Computed values

crystal  symmetry  system  method  remark  result
CSiO4  Imm2  -  PBEsol  doubtful  hole effective mass (harmonic mean over directions) 1.548 m0
Ge3SiO8  P2/m  -1% (100) biaxial strain  PW91  -  hole effective mass (harmonic mean over directions) 1.389 m0; E_strained − E_unstrained 2.590 meV per atom; half-trace of the in-plane stress tensor (compression negative) -4.147 GPa
Li2SbNbO6  P4/mmm  -  SCAN  doubtful  hole effective mass (harmonic mean over directions) 1.624 m0
Mg2GeO2Se2  Cm  uniaxial strain ε = -1.5% along [010]  PBEsol  -  hole effective mass (harmonic mean over directions) 1.266 m0; E_strained − E_unstrained 1.317 meV per atom; uniaxial stress σ (positive in tension) -1.289 GPa
KAlMo2O8  P-3m1  -1.2% biaxial strain in the (0001) plane  PBE  doubtful  hole effective mass (harmonic mean over directions) 2.630 m0
NbTaN2  C2  uniaxial strain ε = -3.6% along [100]  LDA  doubtful: the gap is so narrow that the bands may be inverted  hole effective mass (harmonic mean over directions) 0.742 m0
MoY6O12  R-3  -  PBEsol  -  hole effective mass (harmonic mean over directions) 2.293 m0
BiAsN2F2  C2/c  +4.5% shear strain between [001] and [010]  PBE+D3  doubtful: the k-points may have missed a band edge, or a crossing of bands  hole effective mass (harmonic mean over directions) 0.738 m0